DFT results

DFT-r2SCAN run on amorphous InGaZnO4, O atom (bonded to 1 In, 2 Ga and 1 Zn; 2.70 Å from the defect) at an O vacancy holding two H (charge 0; as two H on metals; the missing O was bonded to 1 In, 1 Ga and 1 Zn; nearest metals Ga at 1.9 Å, Zn at 2.3 Å, In at 2.5 Å, Ga at 2.8 Å and Ga at 3.1 Å) (remark: such values missed their lab check; a learned potential made the glass; includes a lasting rearrangement of the glass) finished: ¹⁷O quadrupole coupling C_Q (eQV_zz/h) = 3.11 MHz, EFG asymmetry parameter η = 0.78